N$_2$TiZr in P2/m by DFT (r2SCAN) => density of states within about 0.4 eV of the Fermi level 0.366 states/eV per atom
AlC$_2$InTi$_4$ in P$\bar{6}$m2, neutral Ti on the In site, under -1.5% of biaxial strain in the (0001) plane, 32-atom cell by DFT-PBEsol => density of states within about 0.4 eV of the Fermi level 0.554 states/eV per atom
GeSi$_3$Ti$_4$ in Pmmm, substitutional Nb on the Ti site (site 1 of 2), 25% Nb by DFT-PBEsol => density of states within about 0.4 eV of the Fermi level 0.598 states/eV per atom
2H-SSeW in P6$_3$mc, freestanding sheet, 3 layers by DFT (LDA) => cleavage energy 0.27 J/m²
Al3In2BN6 in P1 by DFT-PBEsol => density 5.154 g/cm³, mean distance to the nearest neighbour 1.808 Å, lattice constant a 5.038 Å, lattice constant b 5.460 Å, lattice constant c 5.473 Å, mean distance from In to its 4 nearest neighbours 2.172 Å
Ba3ZnP2S in P4/mmm, (110) surface, 6.6 Å film by HSE06@PBE => calculated band gap 1.50 eV
InSb3Te6, neutral Te-on-Sb antisite (site 1 of 3) in a sheet, 20-atom cell by DFT (r2SCAN) (remark: doubtful) => work function 4.38 eV
η-AuSn$_4$ in Ccce, (001)-oriented surface, 13.3 Å film by DFT-PBE => mean distance to the nearest neighbour 2.836 Å, distance between the film's outermost nuclei 12.26 Å, shortest distance between two atoms 2.754 Å
Pt$_2$Se$_6$Sn in R$\bar{3}$ by PBE+D3(BJ) (remark: doubtful: the cell and its end members may not have kept one structure) => energy of mixing from PtSe2 and SnSe2 in the P-3m1 structure -15.44 meV/atom
O$_4$SiSn in I4$_1$/amd, (110)-oriented surface, 9.3 Å film by PET-OMAD-S (machine-learned potential) => surface energy 1.19 J/m²
rutile GeO$_2$, substitutional Cl on the O site, 1 in 16 by vdW-DF-cx (remark: doubtful: it includes the strain energy of another functional's geometry) => substitution energy 4.12 eV
C in Fmmm, freestanding sheet, 2 layers by rev-vdW-DF2 (remark: without LO-TO splitting) => highest zone-center phonon 1576 cm⁻¹
Mo2 Re1 S5 Se1 in No. 8, isolated sheet, 2 layers by PBE+D3(BJ) => cleavage energy 0.61 J/m²
Sc3Al2InN6 in Cm by DFT-PBEsol (remark: doubtful) => hole mass (harmonic mean over directions) 0.592 m_e
BaClF$_2$ISr in Pm by SevenNet-l3i5+D3(BJ) (machine-learned potential) => formation energy -3.25 eV per atom
Al$_2$GaIn$_2$Sb$_5$ in Cm, substitutional Ge on the Al site (site 1 of 2), 1 in 6 by PET-OMAD-S+D3(BJ) (machine-learned potential) => substitution energy 0.61 eV